Computed values

α-cristobalite SiO<sub>2</sub>(101) at a hydroxyl coverage of 4.9 nm⁻² (one OH per silanol Si), reaction O-SiH2(NHtBu)* + N2O → O-SiH(NHtBu)(OH)* + N2 (oxidant's insertion; following O-H* + SiH2(NHtBu)2 → O-SiH2(NHtBu)* + tBuNH2; the grafted Si is bonded to one O of the surface), in-plane supercell area of 1.63 nm² by r2SCAN+rVV10 -> Hirshfeld net atomic charge of the reacting hydrogen in the activated complex -0.03 e, Hirshfeld net atomic charge of the reacting nitrogen in the activated complex 0.14 e, Hirshfeld net atomic charge of the reacting oxygen in the activated complex -0.14 e, vacuum-aligned highest occupied eigenvalue of the slab in the final state without any gas-phase product -6.56 eV, slab LUMO energy relative to vacuum after the reaction step (any gaseous product removed) -1.22 eV